Calculated properties

infinite-layer CaCuO2 / r2SCAN / (s11 + s12) at T = 0 K 2.14 1/TPa / elastic compliance S13 at 0 K -0.35 1/TPa / elastic compliance S33 at 0 K 5.26 1/TPa
hexagonal Al3CZr5 (P63/mcm) / r2SCAN / (s11 + s12) at T = 0 K 4.35 1/TPa / elastic compliance S13 at 0 K -1.88 1/TPa / elastic compliance S33 at 0 K 8.16 1/TPa